First-principles data

monoclinic ordered GeBr0.5Cl1.5 in #12 by r2SCAN+rVV10 shifted to the HSE06 gap -> refractive index at 589 nm in a direction 14° from the a axis 2.04, refractive index at 46° from [001] at a wavelength of 589 nm 2.24, refractive index n_b at 589 nm 2.28
triclinic C40H34N4 in #2 by r2SCAN+rVV10 shifted to the HSE06 gap -> refractive index at 38° from [001] at a wavelength of 589 nm 1.67, refractive index at 589 nm in a direction 42° from the b axis 2.43, refractive index at 589 nm in a direction 35° from the a axis 5.07
orthorhombic InGa2Cl7 in #33 by r2SCAN+rVV10 shifted to the HSE06 gap -> refractive index for 589 nm light polarised parallel to the a-axis 1.89, refractive index n_b at 589 nm 1.88, n (E ∥ c, λ = 589 nm) 1.87
monoclinic Li4RuTcO6 in #5 by r2SCAN shifted to the HSE06 gap -> refractive index n for 589 nm light polarised almost normal to the a–b plane 2.38, refractive index at 589 nm in a direction 8° from the a axis 2.63, refractive index at 589 nm in a direction 5° from the b axis 3.31
triclinic CH3NH3C4H5O6 in #1 by r2SCAN+rVV10 shifted to the HSE06 gap -> refractive index at 589 nm in a direction 27° from the b axis 1.51, refractive index at 5° from [001] at a wavelength of 589 nm 1.58, refractive index at 589 nm in a direction 18° from the a axis 1.62
monoclinic LiFe3Cl8 in #12 by r2SCAN+U+rVV10 shifted to the HSE06 gap -> refractive index at 589 nm in a direction 56° from the a axis 1.92, refractive index n_b at 589 nm 1.99, refractive index at 21° from [001] at a wavelength of 589 nm 2.14
monoclinic C10H8CdCl2I2N2 in #14 by r2SCAN+rVV10 shifted to the HSE06 gap -> refractive index at 589 nm in a direction 28° from the a axis 1.74, refractive index n_b at 589 nm 1.95, refractive index at 26° from [001] at a wavelength of 589 nm 2.03
trigonal BiPoBr in #156 by r2SCAN+rVV10 shifted to the HSE06 gap -> ordinary index n_o at 589 nm (E ⊥ c) 4.65, n (E ∥ c, λ = 589 nm) 3.82
monoclinic Pb2ZnO2Cl2 in #12 by r2SCAN+rVV10 shifted to the HSE06 gap -> index of refraction at 589 nm for light polarized perpendicular to the ab-plane 2.21, refractive index n_b at 589 nm 2.26, refractive index for 589 nm light polarised parallel to the a-axis 2.27
monoclinic Pd2N2F3 in #12 by r2SCAN+rVV10 shifted to the HSE06 gap -> refractive index at 589 nm in a direction 20° from the a axis 1.34, refractive index n_b at 589 nm 1.64, refractive index at 36° from [001] at a wavelength of 589 nm 2.34
rhombohedral CsFe(SeO3)(SeO4) in #155 by r2SCAN+U shifted to the HSE06 gap -> ordinary index n_o at 589 nm (E ⊥ c) 1.88, n (E ∥ c, λ = 589 nm) 1.75
rhombohedral InS in #160 by r2SCAN+rVV10 shifted to the HSE06 gap -> ordinary index n_o at 589 nm (E ⊥ c) 2.71, n (E ∥ c, λ = 589 nm) 2.93
rhombohedral Rb2CoNp3O12 in #166 by r2SCAN shifted to the HSE06 gap -> ordinary index n_o at 589 nm (E ⊥ c) 2.21, n (E ∥ c, λ = 589 nm) 2.28
BaTaO2N in P4/mmm by r2SCAN shifted to the HSE06 gap -> ordinary index n_o at 589 nm (E ⊥ c) 2.57, n (E ∥ c, λ = 589 nm) 4.10
orthorhombic ScNbRh2Bi2 in #31 by r2SCAN shifted to the HSE06 gap -> refractive index for 589 nm light polarised parallel to the a-axis 6.01, refractive index n_b at 589 nm 5.90, n (E ∥ c, λ = 589 nm) 5.99
orthorhombic CaTi2O4 in #63 by r2SCAN+U shifted to the HSE06 gap -> refractive index for 589 nm light polarised parallel to the a-axis 2.28, refractive index n_b at 589 nm 2.26, n (E ∥ c, λ = 589 nm) 2.24
monoclinic TlBaClF4 in #12 by r2SCAN shifted to the HSE06 gap -> refractive index n_b at 589 nm 1.51, refractive index at 589 nm in a direction 19° from the a axis 1.53, refractive index at 37° from [001] at a wavelength of 589 nm 1.65
monoclinic CaNi2O4 in #15 by r2SCAN+U shifted to the HSE06 gap -> refractive index at 589 nm in a direction 17° from the a axis 2.40, refractive index at 56° from [001] at a wavelength of 589 nm 2.50, refractive index n_b at 589 nm 2.71
monoclinic CuV3(PO4)4 in #6 by r2SCAN+U shifted to the HSE06 gap -> refractive index at 8° from [001] at a wavelength of 589 nm 1.78, refractive index n_b at 589 nm 1.93, RI at 589 nm (almost normal to the bc plane) 2.00
tetragonal Bi2O2BrCl in #99 by r2SCAN+rVV10 shifted to the HSE06 gap -> ordinary index n_o at 589 nm (E ⊥ c) 2.56, n (E ∥ c, λ = 589 nm) 2.35
orthorhombic Gd2UN4 in #55 by r2SCAN shifted to the HSE06 gap -> refractive index for 589 nm light polarised parallel to the a-axis 2.98, refractive index n_b at 589 nm 3.01, n (E ∥ c, λ = 589 nm) 2.95
monoclinic P2Se in #11 by r2SCAN+rVV10 shifted to the HSE06 gap -> refractive index n_b at 589 nm 3.20, refractive index at 37° from [001] at a wavelength of 589 nm 3.57, refractive index at 589 nm in a direction 20° from the a axis 4.30
triclinic Zn2InF8 in #2 by r2SCAN+rVV10 shifted to the HSE06 gap -> refractive index at 589 nm in a direction 22° from the a axis 1.52, refractive index at 589 nm in a direction 43° from the b axis 1.50, refractive index at 29° from [001] at a wavelength of 589 nm 2.25
monoclinic K3Pm2TbS6 in #12 by r2SCAN+rVV10 shifted to the HSE06 gap -> index of refraction at 589 nm for light polarized perpendicular to the ab-plane 2.18, refractive index for 589 nm light polarised parallel to the a-axis 2.32, refractive index n_b at 589 nm 2.32